Simulation summary

Compound	Symmetry	Functional	Result
CdZnSiTe4	I-4	r²SCAN	formation energy from the elements -0.4 eV atom⁻¹
Li3V4As4	P4mm	r²SCAN	maximum magnetic moment on an individual atom 1.17 μB; saturation magnetic polarisation Js 0.00 T; magnitude of the spin polarization at the Fermi level 0.0 %; magnetic energy difference ΔE = E_other − EFM (lowest-energy other order) -71 meV per magnetic atom
InGaTe2	Cmc21	r²SCAN	formation energy from the elements -0.5 eV atom⁻¹
PdSe2Br6	P-1	r2SCAN+rVV10	volume 30 Å^3/atom
LaPtAl	I41md	r²SCAN	density ρ 8.39 g/cc; density of states at the Fermi energy 0.78 per eV per atom
CsAgPoTe	P4/nmm	r2SCAN+rVV10	density ρ 6.54 g/cc; decomposition energy (negative if stable) 93 meV/atom; cohesion energy 2.72 eV atom⁻¹; density of states at the Fermi energy 0.43 per eV per atom
Sc3OsC4	Immm	PBE	magnetization M 0.0 μB per atom
Bi2C40(CO3)3	R3	r2SCAN+rVV10	volume 10 Å^3/atom